First-principles data

At the DFT-r2SCAN level, a neutral Zn-on-Cd antisite in ordered Cd0.25Zn0.75O in R-3m (cell size N_atoms = 32) shows a mean outward relaxation of the nearest neighbours around the defect of -0.107 Å and a displacement d_max of the most displaced host atom of 0.108 Å.
According to r2SCAN+D3(BJ), the neutral S vacancy (6-fold site) in ikunolite (Bi4S3) (cell size N_atoms = 28) has a mean outward relaxation of the nearest neighbours around the defect of -0.100 Å and a displacement d_max of the most displaced host atom of 0.175 Å.
According to r2SCAN+D3(BJ), a neutral S-on-Se antisite (site 3 of 3) in ZrHf3S5Se3 in P3m1 (cell size N_atoms = 36) has a mean outward relaxation of the nearest neighbours around the defect of -0.033 Å and a displacement d_max of the most displaced host atom of 0.035 Å.
At the DFT-r2SCAN level, the neutral Fe vacancy in Fe-Pt-Ni compound Fe4Pt4Ni5 in P-1 (cell size N_atoms = 26) shows a mean outward relaxation of the nearest neighbours around the defect of -0.027 Å and a displacement d_max of the most displaced host atom of 0.069 Å.
At the DFT-r2SCAN level, the neutral Mo vacancy in titanium molybdenum silicide (Ti2MoSi2) in P4/mbm (cell size N_atoms = 40) shows a mean outward relaxation of the nearest neighbours around the defect of -0.051 Å and a displacement d_max of the most displaced host atom of 0.122 Å.
At the DFT-r2SCAN level, the neutral N vacancy in Ga3NAs2 in C2221 (cell size N_atoms = 24) shows a mean outward relaxation of the nearest neighbours around the defect of -0.053 Å and a displacement d_max of the most displaced host atom of 0.349 Å.
At the DFT-PBEsol level, a neutral Sc vacancy in ScHfPt6 in P4/mmm (32-atom cell) shows a mean outward relaxation of the nearest neighbours around the defect of -0.029 Å and a displacement d_max of the most displaced host atom of 0.029 Å.
According to DFT-PBEsol, the neutral N vacancy (site 2 of 6) in niobium tungsten aluminum nitride (NbW4AlN6) in P3m1 (cell size N_atoms = 48) has a mean outward relaxation of the nearest neighbours around the defect of -0.152 Å and a displacement d_max of the most displaced host atom of 0.284 Å.
According to DFT-r2SCAN, a neutral Rh vacancy in Ca2Rh in I4/mcm (24-atom cell) has a mean outward relaxation of the nearest neighbours around the defect of 0.099 Å and a displacement d_max of the most displaced host atom of 0.126 Å.
According to DFT-r2SCAN, the neutral Pd vacancy in Ca-Pt-Pd-Sn compound Ca2PtPdSn4 in Amm2 (cell size N_atoms = 32) has a mean outward relaxation of the nearest neighbours around the defect of -0.058 Å and a displacement d_max of the most displaced host atom of 0.137 Å.
According to DFT-r2SCAN, a neutral Al-on-Ag antisite in Ti-Ag-Cu-Al compound TiAgCuAl in P4mm (cell size N_atoms = 32) has a mean outward relaxation of the nearest neighbours around the defect of -0.029 Å and a displacement d_max of the most displaced host atom of 0.043 Å.
According to DFT-r2SCAN, the neutral Se vacancy in Au2KPSe4 in I222 (cell size N_atoms = 32) has a mean outward relaxation of the nearest neighbours around the defect of -0.387 Å and a displacement d_max of the most displaced host atom of 0.878 Å.
According to DFT-r2SCAN, a neutral As-on-Nb antisite (site 3 of 5) in Nb7TaAsP7 in P2 (cell size N_atoms = 32) has a mean outward relaxation of the nearest neighbours around the defect of 0.063 Å and a displacement d_max of the most displaced host atom of 0.121 Å.
According to DFT-HSE06, a neutral Mn-on-Li antisite in MnLiPO5 in P-1 (cell size N_atoms = 32) has a mean outward relaxation of the nearest neighbours around the defect of 0.016 Å and a displacement d_max of the most displaced host atom of 0.209 Å.
According to DFT-r2SCAN, the neutral Cu vacancy in CuBa2O2F2 in I4/mmm (cell size N_atoms = 35) has a mean outward relaxation of the nearest neighbours around the defect of 0.207 Å and a displacement d_max of the most displaced host atom of 0.207 Å.
According to DFT-r2SCAN, a neutral Y-on-Al antisite in ordered YGa1.5Al1.5 in R-3m (cell size N_atoms = 32) has a mean outward relaxation of the nearest neighbours around the defect of 0.105 Å and a displacement d_max of the most displaced host atom of 0.836 Å.